First-principles data

Within HSE06-D3(BJ)//r2SCAN+rVV10, the reaction Ti(tfac)4* + 4 H* (on O) → Ti vacancy holding 4 H + Ti(tfac)4(g) (tfac = trifluoroacetylacetonate) at a top Ti atom (originally bonded to 5 O) on bare rutile TiO2(110) (1.15 nm² cell) (remark: not checked against measurements; crowded by its periodic images; sensitive to the slab's thickness) is found to have an E<sub>des</sub>(etch product) of 3.08 eV. The reaction CuCl2(TMEDA)* + 2 H* (on O) → Cu vacancy holding 2 H + CuCl2(TMEDA)(g) (TMEDA = tetramethylethylenediamine) at a top Cu atom (originally bonded to 3 O) on bare (111) facet of CuO (lateral cell area of 1.39 nm²) was studied in rev-vdW-DF2//r2SCAN+rVV10 (remark: not checked against measurements; a state may be metastable; another spin state is close in energy; its electronic state is in doubt; r2SCAN+rVV10 distorts this crystal's cell), where its E<sub>des</sub>(etch product) equals 2.52 eV. The reaction Al(acnac)3* → Al(acnac)3(g) (acnac = 4-iminopent-2-en-2-olate) at the added Al atom (originally bonded to 5 F) on α-AlF<sub>3</sub>(01-12) with one extra AlF<sub>3</sub> formula unit (lateral cell area of 1.92 nm²) was studied in RPBE//r2SCAN+rVV10 (remark: not checked against measurements; a state may be metastable; crowded by its periodic images), where its E<sub>des</sub>(etch product) equals 0.66 eV. The reaction Sn(acnac)3* + F* → Sn vacancy + SnF(acnac)3(g) (acnac = 4-iminopent-2-en-2-olate) at a top Sn atom (originally bonded to 5 O and 1 F) on fluorinated rutile SnO2(110), with 9.3 F per nm² (1.29 nm² cell) was studied in rev-vdW-DF2//r2SCAN+rVV10 (remark: not checked against measurements; a state may be metastable; crowded by its periodic images; sensitive to the slab's thickness), where its E<sub>des</sub>(etch product) equals 3.34 eV. Within r2SCAN+rVV10, the reaction GaBr2* + F* → Ga vacancy + GaFBr2(g) at a top Ga atom (originally bonded to 5 F) on five-coordinate site of GaF<sub>3</sub>(01-12) (lateral cell area of 2.01 nm²) (remark: not checked against measurements; a state may be metastable) is found to have an E<sub>des</sub>(etch product) of 3.75 eV. The reaction Zn(acnac)2* → Zn vacancy + Zn(acnac)2(g) (acnac = 4-iminopent-2-en-2-olate) at a top Zn atom (originally bonded to 5 F) on ZnF2(110) (1.65 nm² cell) was studied in rev-vdW-DF2//r2SCAN+rVV10 (remark: not checked against measurements; a state may be metastable), where its E<sub>des</sub>(etch product) equals 2.27 eV. The reaction Hf(THF)2* + 4 F* → Hf vacancy + HfF4(THF)2(g) at a top Hf atom (originally bonded to 6 F) on HfF<sub>4</sub> (100) surface (lateral cell area of 1.52 nm²) was studied in r2SCAN+rVV10 (remark: not checked against measurements), where its E<sub>des</sub>(etch product) equals 4.42 eV. Within HSE06-D3(BJ)//r2SCAN+rVV10, the reaction LaCl3(NH3)2* + 3 H* (on O) → La vacancy holding 3 H + LaCl3(NH3)2(g) at a top La atom (originally bonded to 6 O) on La<sub>2</sub>O<sub>3</sub>(0001) (hexagonal, bare surface) (lateral cell area of 1.20 nm²) (remark: not checked against measurements; a state may be metastable) is found to have an E<sub>des</sub>(etch product) of 4.52 eV.